DFT results

According to GLLB-SC, spinel Y2CdS4 (Fd-3m, No. 227) ((001) in-plane biaxial strain of -1.5%) has a mean electron effective mass of 0.27 electron masses.